Calculated properties

* C12H12N2O8U (P-1): HSE06 calculated minimum vertical gap between the valence and conduction bands 4.01 eV, calculated energy gap including spin-orbit interaction 3.82 eV, calculated minimum direct band gap with spin-orbit coupling 3.82 eV
* Pu2AsO2 (P-3m1): r²SCAN electronic DOS at the Fermi energy 0.84 per eV per atom
* CuFeIrO6 (P-31c): r2SCAN+U Cu magnetic moment -0.66 μB, Fe magnetic moment 3.78 μB, Ir magnetic moment 0.79 μB, O magnetic moment 0.18 μB
* TiWB (Cmcm): r²SCAN ΔE_f -0.61 eV/atom
* CaNi2Pt3 (P6/mmm): r²SCAN cell volume per atom 16.4 Å3/atom
* TiV2Mo (P4/mmm): r²SCAN principal component of the electric field gradient at the titanium site -0.78 ×10²¹ V/m², Ti-site field-gradient asymmetry parameter 0.14, Ti NQCC (absolute value) 4.66 MHz, frequency of the uppermost Ti NQR line 0.997 MHz, principal component of the electric field gradient at the vanadium site -0.20 ×10²¹ V/m², V-site field-gradient asymmetry parameter 0.79
* RbNaFe2Cl8 (C2/m): r2SCAN+U+rVV10 cell volume per atom 29.1 Å3/atom
* 2H-BaMnO3 (P63/mmc): GW (G₀W₀@r2SCAN) calculated minimum vertical gap between the valence and conduction bands 4.15 eV, calculated energy gap including spin-orbit interaction 3.93 eV, quasiparticle weight at the valence band maximum 0.72, QP renormalization factor Z_CBM 0.72
* Cu2NiTeO6 (I212121): r2SCAN+U shifted to the HSE06 gap long-wavelength index of refraction 2.12, ε_inf 4.48, n at 589 nm 2.21, zero-frequency electronic birefringence Δn(0) 0.027, birefringence at 589 nm 0.033, Abbe value 13
* Sr2PaNpS6 (P21/c): r2SCAN+rVV10 Pa 6d orbital occupancy per atom 2.8, Pa 5f orbital occupancy per atom 1.6, VBM-referenced center of mass of the occupied Pa 5f partial DOS -2.49 eV, Np 6d orbital occupancy per atom 2.0, Np 5f orbital occupancy per atom 4.2, VBM-referenced center of mass of the occupied Np 5f partial DOS -0.42 eV
* ZrIrZn2 (Pmmn): r²SCAN mean atoms-in-molecules (AIM) charge on Zr 1.64 e, mean atoms-in-molecules (AIM) charge on Ir -1.61 e, mean atoms-in-molecules (AIM) charge on Zn -0.01 e
* C9H8BrIOSe (P21): r2SCAN+rVV10 mean atoms-in-molecules (AIM) charge on C -0.03 e, mean atoms-in-molecules (AIM) charge on H 0.14 e, mean atoms-in-molecules (AIM) charge on O -1.19 e, mean atoms-in-molecules (AIM) charge on Se 0.36 e, mean atoms-in-molecules (AIM) charge on I 0.09 e, mean atoms-in-molecules (AIM) charge on Br -0.10 e